DFT results

## bcc Co
r²SCAN results
absorptive part of the interband relative permittivity at 0.5 eV: 8.9
absorptive part of the interband relative permittivity at 0.75 eV: 22
absorptive part of the interband relative permittivity at 1 eV: 19
absorptive part of the interband relative permittivity at 1.25 eV: 3.0
absorptive part of the interband relative permittivity at 1.5 eV: 1.9
absorptive part of the interband relative permittivity at 2 eV: 5.4